DFT results

LaCoGe2 (Cmcm) was studied in r2SCAN, where its formation energy from the elements equals -0.7 eV/atom.

KPuTeSe (R3m) was studied in r2SCAN+rVV10, where its formation energy from the elements equals -1.6 eV/atom.

Within r2SCAN, Eu2PdSi3 (P6/mmm) is found to have a formation energy from the elements of -0.8 eV/atom.

Within r2SCAN, LaCuGaAl (R3m) is found to have a formation energy from the elements of -0.5 eV/atom.

CaCd2Cl6 (R3) was studied in r2SCAN+rVV10, where its formation energy from the elements equals -1.8 eV/atom.

Within r2SCAN, Ca2Ag15In2 (R-3m) is found to have a formation energy from the elements of -0.1 eV/atom.

Within r2SCAN+U, BaLaFeTiO6 (F-43m) is found to have a formation energy from the elements of -3.1 eV/atom.

Within r2SCAN, BaTiRuP2 (I-4m2) is found to have a formation energy from the elements of -1.1 eV/atom.